Calculated properties

(010)-oriented Nb2Bi4O11 surface (P-1), BiO termination above O, from the bulk band edges; DFT-r2SCAN; VBM depth below vacuum 5.72 eV